When rhombohedral NaInSe2 [R-3m] is calculated with GGA-PBEsol, the lattice constant a is 3.972 Å and the lattice constant c is 20.90 Å. In the lab, it shows a = 3.972, c = 20.89 Å (CsCl2I type).

When neutral C at an interstitial site in monoclinic Be5Pd [Cm] ((110)-oriented, in-plane biaxial strain of -0.5%, supercell size 36 atoms) is calculated with GGA-PBE, the density of states within about 0.4 eV of the Fermi level is 0.143 states/eV per atom.

We ran GGA-PBEsol on the (010) surface of Ga2GeSiO7 [Cm] (8.2 Å film) and found that its surface energy is 1.1 J/m2.

When hexagonal Ta2N (10-10) [P-31m] (18.2 Å slab) is calculated with r2SCAN meta-GGA (remark: doubtful: it includes the strain energy of another functional's geometry), the surface energy is 3.0 J/m2.

We ran DFT-LDA on a Cl-on-S substitution (site 3 of 3) in trigonal MoReS3Te [P3m1] (x_Cl = 8.33%) and found that its density of states within about 0.4 eV of the Fermi level is 0.438 states/eV per atom.

We ran PBE+D3(BJ) on Cd substituting for Al (site 3 of 4) in Al4Se3S [P3m1] (1 in 16) and found that its substitution energy is 1.4 eV.

We ran GGA-PBEsol on monoclinic Fe2Co3 (001) [C2/m] (11.9 Å slab) and found that its net moment is 2.0 μB/atom.

We ran GGA-PBEsol on B20 NiSi (001) [P213] (4.5 Å slab) and found that its density of states within about 0.2 eV of the Fermi level is 0.401 states/eV per atom.